## MgZnO2 in C2/m
PBE+D3(BJ) results
E_f: -2.05 eV atom⁻¹

## Sr3VRuO7 in I4mm
PBE+U results
E_f: -2.68 eV atom⁻¹

## Bi2SbTe3 in P3m1
vdW-DF-C09 results
remark: doubtful: it includes the strain energy of another functional's geometry
E_f: -0.17 eV atom⁻¹

## GeSiS2Se2 in P1, ordered P1 structure with 58% unlike-atom pairs
rVV10 results
remark: doubtful: it includes the strain energy of another functional's geometry
E_f: -0.43 eV atom⁻¹

## FeCo2NiB2 in Cm
PBE results
E_f: -0.22 eV atom⁻¹

## YGa2N3 in P3m1
LDA results
E_f: -1.01 eV atom⁻¹

## orthorhombic CoSb2
MACE-MPA-0 (machine-learned potential) results
E_f: -0.17 eV atom⁻¹
experimental value: CoSb2 (P21/c): formation enthalpy = -54 kJ/mol (298 K)

## Ag6ScAl5O12 in P-31m
PBEsol results
E_f: -2.09 eV atom⁻¹

## NbN in P6_3mc
MACE-MPA-0 (machine-learned potential) results
E_f: -0.77 eV atom⁻¹
experimental value: NbN (phase not stated): formation enthalpy = -59 kcal/mol (298 K)

## TaNbSb2O10 in Pm
PBE results
remark: doubtful: it includes the strain energy of another functional's geometry
E_f: -1.96 eV atom⁻¹

## Cu2Al2S3Se in C2
PBE results
remark: doubtful: it includes the strain energy of another functional's geometry
E_f: -0.76 eV atom⁻¹

## Ti2MoN3 in Immm
AM05 results
E_f: -1.56 eV atom⁻¹

## ZrTiSn2S4Se4 in P3m1
rev-vdW-DF2 results
E_f: -0.91 eV atom⁻¹

## Cu3Al3N2F6 in P-4m2
PBE results
E_f: -1.62 eV atom⁻¹

## TiSi3O8 in P-6m2, ordered P-6m2 structure with 30% unlike-atom pairs
PBE results
remark: doubtful: it includes the strain energy of another functional's geometry
E_f: -2.77 eV atom⁻¹

## CoCu5Sn6 in R-3
SevenNet-l3i5 (machine-learned potential) results
E_f: -0.03 eV atom⁻¹

## MgZnSe2 in R3m
PBE results
E_f: -0.96 eV atom⁻¹

## In8Te3Se2S3 in P4mm
LDA results
remark: doubtful: it includes the strain energy of another functional's geometry
E_f: -0.22 eV atom⁻¹

## CdCuO2 in P3m1
LDA results
E_f: -0.80 eV atom⁻¹

## ZrVCo in Amm2
PBE results
E_f: -0.24 eV atom⁻¹

## elpasolite Cs2LiLaBr6 in Fm-3m
LDA results
E_f: -2.14 eV atom⁻¹

## Sc4HfZrSi2O14 in Cm
PBEsol results
remark: doubtful: it includes the strain energy of another functional's geometry
E_f: -3.36 eV atom⁻¹

## HfZrNi6 in P-6m2
PET-OMat-S (machine-learned potential) results
E_f: -0.50 eV atom⁻¹

## LiTaO3 in P4/mbm
PBEsol results
E_f: -2.70 eV atom⁻¹
experimental value: LiTaO3 (hexagonal, R3c): formation enthalpy = -1419.2 kJ/mol (298 K)